crystal & system & functional & remark & shortest Mo-Ta bond length between adsorbate and surface [Å] & shortest Cl-Ta bond length between adsorbate and surface [Å] & largest Mo-Cl bond length change upon adsorption [Å] \\
\hline
MoCl$_{5}$ on an otherwise clean Ta(110) surface & 0.81 intact molecules per nm² & r2SCAN+rVV10 & at best metastable, as a reacted form is lower in r2SCAN+rVV10 & 2.62 & 2.59 & 0.346 \\